Calculated properties

Pb₃SnCs₄Sb₄ in P3m1, No. 156 by HSE06 => ΔE_f -0.37 eV/atom
ordered Ta₀.₇₅Nb₀.₂₅Se₂ in R3̄m, No. 166 by HSE06+D3(BJ) (remark: without LO-TO splitting) => highest phonon wavenumber at q = 0 (without LO–TO splitting) 310 1/cm
wurtzite MgSe in P6₃mc, No. 186 by r2SCAN => calculated band gap E_g 3.36 eV; vs lab value: MgSe (zinc blende, F-43m): band gap = 4.05 eV (300 K)
Zn₃S₂Se in Pmn2₁, No. 31 by r2SCAN => ΔE_f -0.94 eV/atom
Ca₆LaSr₃Ba₂ in I4mm, No. 107 by r2SCAN => ΔE_f 0.06 eV/atom
BiCa₄Te₂Br in I4/mmm, No. 139 by r2SCAN => largest normal-mode wavenumber at the simulation cell's Brillouin-zone center 179.3 1/cm
AlGa₄AgTe₈ in P4̄2m, No. 111 by r2SCAN => hole eff. mass (directional harmonic avg.) 0.673 m_0
AgTi in Pmma, No. 51 by r2SCAN => DOS near E_F (about ±0.2 eV) 0.732 states/eV per atom, mean magnitude of the group velocity on the Fermi surface 3.802 10⁵ m/s, degree of spin polarisation around E_F -0.82 %, maximum site-projected spin moment 1.137 Bohr magnetons
Au₂ScSi₂ in I4/mmm, No. 139 by HSE06 => calculated band gap E_g 0.00 eV
Pt₂TiSe₆ in P3̄m1, No. 164, at 8 GPa by WC => DOS near E_F (about ±0.2 eV) 0.291 states/eV per atom
SnPbTeSe in P2₁/m, No. 11, +3.6% shear strain between [100] and [010] by TASK => calculated band gap E_g 0.79 eV
RbKAuSb in P21/m by PBEsol (remark: doubtful) => static ε_r 13.2
PbGe9 in Cm by MACE-MPA-0 (machine-learned potential) (remark: without LO-TO splitting) => highest phonon wavenumber at q = 0 (without LO–TO splitting) 258 1/cm
AlTiIrNb in F4̄3m, No. 216, on the lattice of NbIrCuAl by r2SCAN (remark: without LO-TO splitting) => highest phonon wavenumber at q = 0 (without LO–TO splitting) 350 1/cm
LiHSe in Cc, -0.8% uniaxial strain along [001] by LAK => calculated direct gap E_g,dir 3.382 eV
WFeCa₂O₆ in Fm3̄m, No. 225 by PBEsol+SOC => DOS near E_F (about ±0.2 eV) 0.184 states/eV per atom, maximum site-projected spin moment 3.662 Bohr magnetons, maximum absolute local orbital moment 0.079 Bohr magnetons